Simulation summary

the reaction RuCp(CO)* → Ru(Cp)* + CO* on Ru(0001) was studied in optB88-vdW//rev-vdW-DF2 (remark: this method puts whole depositions too far uphill), where its reaction energy (each species adsorbed separately) equals -0.11 eV.
Within r2SCAN+rVV10//rev-vdW-DF2, CNH* → CN* + H* on Mo(111) (remark: not checked against measurements) is found to have a reaction energy (each species adsorbed separately) of -0.74 eV.